DFT results

DFT-r2SCAN predicts that Ir5FeTi4 (P4/mmm, no. 123) has a N(EF) of 0.78 per eV per atom.